Simulation summary

Si [Fd-3m, #227] (under a constant hydrostatic pressure of 8 GPa, in shear on (111) along [11-2], other stresses relaxed, stress and strain counted from the hydrostatic state) was studied in DFT (r2SCAN), where its true shear stress at a shear strain of 1.4% equals 0.84 GPa, its true shear stress at a shear strain of 3.5% equals 2.05 GPa, its true shear stress at a shear strain of 7% equals 3.84 GPa, its true shear stress at a shear strain of 10.5% equals 5.25 GPa, its true shear stress at a shear strain of 14% equals 6.22 GPa and its true shear stress at a shear strain of 17.5% equals 6.95 GPa.
Within DFT-PBEsol, an ordered substitutional alloy with In occupying 1/8 of the Al sites in AlN [P6<sub>3</sub>mc, #186] (wurtzite structure, neutral Al7InN8 cell of symmetry P3m1, in shear on (10-10) along [-12-10], other stresses relaxed) is found to have a true shear stress at a shear strain of 1.4% of 1.51 GPa, a true shear stress at a shear strain of 3.5% of 3.74 GPa, a true shear stress at a shear strain of 7% of 7.26 GPa, a true shear stress at a shear strain of 10.5% of 10.4 GPa, a true shear stress at a shear strain of 14% of 12.9 GPa and a true shear stress at a shear strain of 17.5% of 14.7 GPa.